We ran PBEsol on K<sub>2</sub>CaGe<sub>2</sub>S<sub>4</sub> (space group C2/m) and found that its average distance d<sub>avg</sub> from Ge to the 3 nearest atoms is 2.434 Å.